Computed values

We ran GGA-PBEsol on ordered Hf₀.₅Ti₀.₅S₂ (space group Pmmn) and found that its volume is 22 Å^3/atom.
When ordered In₀.₅Ga₁.₅O₃ (space group R3) (biaxially strained by -1.5% in the (0001) plane) is calculated with LDA, the calculated band gap is 2.5 eV. As measured, In0.5Ga1.5O3 (alloy) has a band gap of 4.55 eV (film).